DFT results

Pd3SeS5, sheet by DFT-PBEsol (remark: doubtful) → ionization potential 6.26 eV
ZnGeN2 [R3m], (11-20) surface, 9.5 Å film by PBE+D3 → ionization potential 5.31 eV
ordered Hf0.5Ti0.5O2(100) surface [C2/m], 15.1 Å film by DFT-PBEsol → ionization potential 6.02 eV
2H-WTe2, freestanding sheet, 4 layers by rVV10 → ionization potential 4.76 eV